| Compound | Case | Theory | Remark | Result |
|---|---|---|---|---|
| amorphous InGaZnO4 (cooled at 3 K/ps) | In atom (bonded to 5 O; 2.51 Å from the defect) at an O vacancy holding two H (charge 0; as two H on metals; the missing O was bonded to 1 In, 1 Ga and 2 Zn; nearest metals Ga at 1.9 Å, Zn at 2.2 Å, In at 2.4 Å, Zn at 2.5 Å and Ga at 3.5 Å) | r2SCAN | not checked against measurements; a learned potential made the glass; with the core hole its sign may differ | initial-state In 1s core-level shift (CLS) from the mean In binding energy in the defect-free film 0.52 eV; initial-state In 1s core-level binding energy shift relative to the same atom in the defect-free structure 0.01 eV |
| a-SiO2 (1.4 free OH nm⁻²) | etch step (*O)2SiF2 + H2O(g) → (*O)SiF2(OH) + *OH (H2O breaking the Si-O back bond; once the site has reacted with 1 HF), at the Si that starts bonded to F at 1.58, F at 1.58, O at 1.59 and O at 1.60 Å, whose 1.60 Å bond breaks, 1.45 nm² cell | r2SCAN+rVV10 | one patch of a glass that a learned potential made; one site of one small amorphous model; the surface is metastable, as it has a lower form | outward dipole moment of the cell with the products adsorbed, relative to the unreacted surface 0.07 e Å |